Calculated properties

With GGA-PBEsol, we obtain for cubic strontium hafnate a lowest optical phonon at the zone centre (negative if imaginary) of -33.17 cm⁻¹, a mean electronic relative permittivity of 4.431, a long-wavelength refractive index (mean over directions) of 2.105 and a birefringence (extraordinary less ordinary index) of 0.000.

Calculations on Al2ScYO6 (space group P21/c, #14) with MACE-MPA-0 (machine-learned potential) yield a lowest optical phonon at the zone centre (negative if imaginary) of -138.6 cm⁻¹.

With MACE-MPA-0 (machine-learned potential), we obtain for CsSe2O6 (space group Fd-3m, #227) a lowest optical phonon at the zone centre (negative if imaginary) of -216.5 cm⁻¹.

Calculations on SnHf3O8 (space group P-4m2, #115) with GGA-PBEsol yield a lowest optical phonon at the zone centre (negative if imaginary) of -51.11 cm⁻¹, a mean electronic relative permittivity of 5.168, a long-wavelength refractive index (mean over directions) of 2.273 and a birefringence (extraordinary less ordinary index) of -0.089.

Calculations on HfGeSi4N8 (space group Pm) with SevenNet-l3i5+D3(BJ) (machine-learned potential) yield a lowest optical phonon at the zone centre (negative if imaginary) of 58.52 cm⁻¹.

With PET-OMat-S (machine-learned potential), we obtain for hcp silver (+2.4% biaxial strain in the (10-10) plane, other dimensions held) a lowest optical phonon at the zone centre (negative if imaginary) of 57.15 cm⁻¹.

Calculations on SnZrPb2O6 (space group R3m, #160) with MACE-MPA-0+D3(BJ) (machine-learned potential) yield a lowest optical phonon at the zone centre (negative if imaginary) of -104.2 cm⁻¹.

With MACE-MPA-0 (machine-learned potential), we obtain for Bi4SbO4I (space group C2/m) a lowest optical phonon at the zone centre (negative if imaginary) of 26.99 cm⁻¹.

Calculations on InYN2 (space group P4/nmm, #129) (+0.75% biaxial strain in the (001) plane) with GGA-PBE yield a lowest optical phonon at the zone centre (negative if imaginary) of 79.20 cm⁻¹.

With GGA-PBEsol, we obtain for SnMgNa2 (space group P63/mmc, #194) (-3% biaxial strain in the (0001) plane) a lowest optical phonon at the zone centre (negative if imaginary) of 48.72 cm⁻¹.

With PET-OMat-S (machine-learned potential), we obtain for InGaSb2 (space group P3m1) (+2% uniaxial strain along [11-20]) a lowest optical phonon at the zone centre (negative if imaginary) of 32.58 cm⁻¹.

With GGA-PBEsol, we obtain for Ni2NbHf (space group P4/mmm, #123) (at 9 GPa) a lowest optical phonon at the zone centre (negative if imaginary) of 113.3 cm⁻¹.